| Crystal | Symmetry | measured | Theory | Calculated band gap [eV] |
|---|---|---|---|---|
| SnO (tin monoxide) | No. 31 | SnO (P4/nmm): band gap = 0.7 eV | GLLB-SC | 2.56 |